Calculations on gaseous Si(NMe2)2(NEtMe) (name: bis(dimethylamido)(ethylmethylamido)silicon) with G0W0@ωB97X-D3(BJ)//ωB97X-D3(BJ) (remark: not checked against measurements) yield an electron binding energy of occupied level 25, numbered downward from the highest with degenerate levels taken together of 22.7 eV, an electron binding energy of occupied level 26, numbered downward from the highest with degenerate levels taken together of 23.8 eV, an electron binding energy of occupied level 27, numbered downward from the highest with degenerate levels taken together of 27.4 eV and an electron binding energy of occupied level 28, numbered downward from the highest with degenerate levels taken together of 27.9 eV.
With HSE06, we obtain for polar orthorhombic (Pca21) Hf₀.₅Zr₀.₅O₂ with La on 12.5% of the cation sites and Mo on 6.25% of the cation sites (fully relaxed (zero stress), one Hf₁₃Zr₁₃La₄Mo₂O₆₄ SQS realization, single ferroelectric domain, Voigt axes 1 ∥ long lattice vector and 3 ∥ P counted from fluorite) (remark: not checked against measurements; the polar phase is strongly distorted) a piezoelectric coefficient e33 of -2.44 C/m2, a piezoelectric coefficient e31 of -4.16 C/m2, a piezoelectric coefficient e32 of -1.51 C/m2, a piezoelectric coefficient e15 of -0.37 C/m2 and a piezoelectric coefficient e24 of 0.32 C/m2.
Calculations on one impact of a neutral 50 eV Ar atom on clean Mo(110) (incident along the surface normal, impact point 0.1 Å from the centre of the widest gap among the topmost atoms, path 1.56 Å from one top Mo and 1.72 Å from another top Mo, substrate at 0 K, snapshot at maximum force on the projectile) with PBEsol on r2SCAN geometries (remark: not checked against measurements; one trajectory, not a mean) yield a system potential energy measured from that of the unperturbed target and the free projectile of 26.75 eV.
Calculations on a Cl atom (bonded to Si, and to W of the surface; one of 2 alike) of intact adsorbed Si(nPr)Cl3 on clean W(110) (adsorbed at a surface density of 0.88 × 10¹⁴ per cm²) with r2SCAN ΔSCF on r2SCAN+rVV10 geometries (remark: its lab check passed, but had no case like this; at best metastable, as a reacted form is lower) yield a Cl 2p3/2 core-level binding energy relative to EF (calibrated against one experimental peak) of 200.51 eV.
Calculations on an O atom (bonded to 3 In and 1 Ga; 3.01 Å from the defect) at an O vacancy (charge 0; the missing O was bonded to 2 In and 2 Ga; nearest metals Ga at 1.7 Å, In at 2.3 Å, Ga at 2.4 Å, In at 2.5 Å and Ga at 3.5 Å) in amorphous indium gallium oxide with an atomic In:Ga ratio of 3:1 with HSE06 on r2SCAN geometries (remark: such values missed their lab check; a learned potential made the glass; the structure isn't a minimum in HSE06; it may ionize in a larger cell) yield a ¹⁷O C_Q of -4.01 MHz.
Calculations on the gas-phase reaction MoH2Cp2 + Si(NH2)4 → MoH2(NH2)Cp + Si(NH2)3(cyclo[CHCHCHCHCH]) (second reactant: a molecular model of an amino group; surface modeled: silicon nitride) with PW6B95-D3(BJ)//ωB97X-D3(BJ) (remark: not checked against measurements; the saddle lies below the separated products; another of the model's groups binds in the highest saddle, which may lie too low; a lower saddle may exist) yield a singlet TS enthalpy relative to isolated reactants (T = 298 K) of 241.8 kJ mol⁻¹.
With r2SCAN+rVV10, we obtain for a shorted metal-ferroelectric-metal structure of Pca2_1 HfO₂(111) with Ru(0001) as top and bottom electrodes (6 cation planes thick, hcp Ru strained to fit the film, abrupt single-domain model, polarization counted from cubic fluorite, polarized from bottom to top, with one O vacancy just above cation plane 4 from the bottom (by its place in the cubic fluorite), on a site that is threefold in the bulk, one per 45 Å², neutral cell, planes counted from the interface that the polarization points away from) (remark: not checked against measurements; the defect may be spread over several sites) a N(EF) in cation plane 1 of 0.10 per eV per cation, a N(EF) in cation plane 2 of 0.0054 per eV per cation, a N(EF) in cation plane 3 of 0.00039 per eV per cation, a N(EF) in cation plane 4 of 0.00040 per eV per cation, a N(EF) in cation plane 5 of 0.0084 per eV per cation and a N(EF) in cation plane 6 of 0.16 per eV per cation.
With r2SCAN-D4//ωB97X-D3(BJ), we obtain for the gas-phase abstraction Rh(EtCp)(cod) + CH3 → Rh(cyclo[C(CH2CH2)CHCHCHCH])(cod) + CH4 (cod: 1,5-cyclooctadiene) (remark: the same calculation in ωB97M-V missed its lab check on activation energies) an enthalpy of the doublet transition state relative to the separated reactants at 298 K of 40.4 kJ mol⁻¹.
Calculations on a surface Ti atom (bonded to 5 O, and to O of the adsorbate; 1.6 Å below the adsorbate-free surface's top heavy atom) beside intact adsorbed O3 on hydroxylated anatase TiO2(001), with 4.7 terminal OH per nm² (coverage 0.78 per nm²) with r2SCAN+rVV10 (remark: the real surface's full reconstruction is left out) yield a shortest Ti-O bond distance of 1.82 angstrom, a maximum bond distance r_max(Ti–O) of 1.94 angstrom and a r(Ti_surf–O_ads) of 2.50 angstrom.
Calculations on an O atom (bonded to 2 Ga and 1 Zn; 3.84 Å from the defect) at an O vacancy with one H 4.1 Å away (charge -1; as H on metal; the missing O was bonded to 2 Ga and 1 Zn; the metals nearest to the vacant site are Zn at 1.3 Å, Ga at 1.4 Å, Ga at 2.5 Å, Ga at 3.3 Å and Ga at 3.7 Å) in amorphous Ga-Zn oxide (Ga:Zn = 2:1) with r2SCAN (remark: not checked against measurements; a learned potential made the glass; metals trap two of the electrons; includes a lasting rearrangement of the glass; without the cell's charged background, about 0.2 eV higher per unit of positive charge; with the core hole its sign may differ) yield an initial-state oxygen 1s core-electron binding energy minus its mean value in the film without defects of 0.23 eV and an O 1s binding energy shift in the initial-state approximation, relative to the same atom without the defect of 0.10 eV.
Calculations on a complex of substitutional nitrogen on the carbon site and substitutional scandium on the silicon site in 4H-silicon carbide (4H polytype, charge 0, on the C site with 4 Si at 1.88 to 1.90 Å and the Si site with 4 C at 1.88 to 1.89 Å, atom: N with 3 Si at 1.83 Å and 1 Sc at 2.11 Å, part of the defect) with HSE06 ΔSCF on r2SCAN geometries (remark: such values missed their lab check) yield a N 1s binding energy minus that of nitrogen substituting for carbon in charge state +1 of -1.17 eV.
Calculations on SiH2Cl adsorbed on Ni-terminated δ-Ni2Si(100) (axes b < a < c) precovered with 13.4 Si per nm² (1.05 nm² cell) with rev-vdW-DF2 (remark: the surface itself rearranges) yield an adsorbate net charge from Bader charge analysis of -0.06 e, a work function change upon adsorption, ΔΦ of -0.15 eV and a wavenumber of the stiffest harmonic adsorbate mode of 2158 1/cm.